DFT results

| compound | symmetry | case | functional | remark | result |
|---|---|---|---|---|---|
| Sn3GeSi2 | C222, No. 21 | - | r²SCAN | - | hole effective mass (harmonic mean over directions) 0.068 m0; configurational energy (I-4m2 ordering taken as zero) -0.196 meV atom⁻¹ |
| Mg3S2Te | Immm, No. 71 | - | r²SCAN | - | hole effective mass (harmonic mean over directions) 0.429 m0 |
| SrHOCl | P6_3mc, No. 186 | +1.5% biaxial strain in the (11-20) plane | GGA-PBEsol | doubtful | hole effective mass (harmonic mean over directions) 1.886 m0 |
| palmierite-type Sr3V2O8 | - | +1.5% biaxial strain in the (0001) plane | LDA | doubtful | hole effective mass (harmonic mean over directions) 2.117 m0 |